DFT results

PtNi3 [P4/mmm], (110) surface, 3.7 Å film by DFT-PBEsol → mean nearest-neighbour (NN) spacing 2.370 angstrom, z_max − z_min of the slab's atomic positions 1.924 angstrom, minimum distance between any two atoms 2.319 angstrom